Calculated properties

Within binary-encounter-Bethe (BEB) theory on G0W0 levels//ωB97X-D3(BJ), gaseous Mo(C4H6)(CO)3 (name: (butadiene)tricarbonylmolybdenum) (remark: not checked against measurements) is found to have a total electron-impact ionization cross section at 8 eV of 0.150 Å², a total electron-impact ionization cross section at 10 eV of 1.26 Å², a total electron-impact ionization cross section at 12 eV of 2.55 Å², a total electron-impact ionization cross section at 15 eV of 4.76 Å², a total electron-impact ionization cross section at 20 eV of 10.0 Å² and a total electron-impact ionization cross section at 30 eV of 17.8 Å².
a regular Si atom (as a self-trapping site) near the interface of SiO2 on Si(001) (model 2) (2.2 Å into the amorphous SiO2 from interface 2, at a site bonded to 4 O) was studied in HISS (remark: one site in one model; shallow levels aren't counted), where its stable charge across the gap of Si equals 0.00 e.
the bond-breaking step that turns adsorbed CH$_3$CC into adsorbed CH$_2$CC plus hydrogen adatom on Co/Si-terminated CoSi$_2$(110) was studied in RPBE//rev-vdW-DF2 (remark: not checked against measurements), where its reaction energy (each species adsorbed separately) equals 0.42 eV.
Within transition-state theory on RPBE with r²SCAN+rVV10's prefactor, a single Pt adatom on Pt(111) with a quarter monolayer of S (remark: not checked against measurements; the added element's arrangement is assumed) is found to have a rate per path of hopping in the easiest direction (25 °C) of 1.7e+06 s⁻¹, a rate per path of hopping in the easiest direction (100 °C) of 2.8e+07 s⁻¹, a rate per path of hopping in the easiest direction (250 °C) of 6.9e+08 s⁻¹ and a rate per path of hopping in the easiest direction (400 °C) of 4e+09 s⁻¹.
Li on Ga's site next to interstitial Li in wurtzite GaN (space group P63mc) (charge +1, spin 1, about Cs symmetry, nucleus: N with 3 Ga at 1.94 to 1.98 Å and 1 Li at 1.96 Å, with the most spin, mean of 2 alike) was studied in hybrid DFT (HSE06), where its principal ¹⁴N hyperfine value (smallest in size) equals -5.26 MHz, its principal ¹⁴N hyperfine value (middle in size) equals -5.43 MHz, its principal ¹⁴N hyperfine value (largest in size) equals 48.5 MHz and its core-polarization part of the isotropic ¹⁴N hyperfine coupling equals -18.2 MHz.
Al(CH$_3$)$_2$ on Al/Ir-terminated IrAl(110) with 3.9 preadsorbed Al atoms/nm² (1.02 nm² cell) was studied in optB88-vdW//rev-vdW-DF2 (remark: the same calculation in rev-vdW-DF2 missed its lab check on clean surfaces), where its formation energy (against Al(s), CH4(g) and H2(g)) equals -0.39 eV and its change in adsorption energy from the clean surface (positive if weaker) equals 0.14 eV.
Within HSE06 ΔSCF on r²SCAN+rVV10 geometries, an N atom (in C9H17N2Zr; bonded to 2 C and Zr; one of 2 alike) of the adsorbed product of the step Si-H* + ZrCp(NMe2)3 → Si-Zr(C5H5)(NMe2)2* + HNMe2 on Si$_{0.5}$Ge$_{0.5}$(100)-(2×1) with the dangling bond of every dimer atom saturated by one H (coverage 0.82 per nm²) (remark: its lab check passed, but had no case like this; one random arrangement of the alloy; the product may have lower forms) is found to have a core-level N 1s binding energy (from the vacuum level of the adsorbate-free surface, calibrated to one measured line) of 402.64 eV.
gaseous SeMe(tBu) (name: (tert-butyl)(methyl)selenium) was studied in binary-encounter-Bethe (BEB) theory on G0W0 levels//ωB97X-D3(BJ) (remark: not checked against measurements), where its total electron-impact ionization cross section at 10 eV equals 0.569 Å², its total electron-impact ionization cross section at 12 eV equals 1.44 Å², its total electron-impact ionization cross section at 15 eV equals 3.57 Å², its total electron-impact ionization cross section at 20 eV equals 8.16 Å², its total electron-impact ionization cross section at 30 eV equals 14.5 Å² and its total electron-impact ionization cross section at 50 eV equals 19.2 Å².
Within r²SCAN+rVV10, CF$_2$ adsorbed on Cu(100) bearing a half-monolayer c(2×2) Cl adlayer in fourfold hollow sites (coverage 0.99 per nm², intact) (remark: a bond of the surface opens) is found to have a deformation energy of the surface of 1.22 eV, a deformation energy of the adsorbate of 0.08 eV, an interaction energy of the deformed adsorbate and surface of -1.58 eV, a nonlocal dispersion term of the adsorption energy of -0.24 eV, a zero-point energy change on adsorption of 0.08 eV and a highest harmonic wavenumber of the adsorbate of 1062 cm-1.
Within r²SCAN on r²SCAN+rVV10 geometries, a surface W atom (bonded to 2 O and 10 W, and to F of the adsorbate; 1.2 Å below the adsorbate-free surface's top heavy atom) beside reacted MoF6 (split into F5Mo (on O and W) and F (on W)) on p(2×1)-O/W(110) (0.5 ML, threefold hollow) (coverage 0.88 per nm²) (remark: other products may be lower) is found to have a Bader charge of W (ground state) of 0.71 e and a Bader charge of W (with the core hole, counting its charge) of 0.18 e.
thermal (plasma-free) ALD of Mo on Mo(110), MoO$_2$F$_2$ + H$_2$O chemistry (doses: 10 Pa for 2 s then 100 Pa for 10 s, with 5 s purges) was studied in a mean-field microkinetic model on RPBE//rev-vdW-DF2 (worse than guessing on published processes) (remark: this model missed its lab check; saturation is unsure, as dense layers rebuild the surface; no growth of Mo, with solid Mo4O11 favoured; that may be false, as this functional puts deposition too far uphill), where its net Mo growth per cycle (200 °C) equals 0.00 atoms/nm².
the reaction Ni(iPr-amd)2* → Ni(CH3CH(CH2)NC(CH3)NCH(CH3)CH3)(iPr-amd)* + H* on Al/Ni-terminated NiAl(110) precovered with 8.5 H per nm² (1.64 nm² cell, iPr-amd: N,N'-diisopropylacetamidinate) was studied in rev-vdW-DF2 (remark: this method missed its lab check on clean surfaces' barriers; the barrier may be too low, as DFT didn't follow the whole path; the clean surface was searched harder than the layer), where its energy of the transition state less that on the clean surface, both relative to the gas equals 0.72 eV.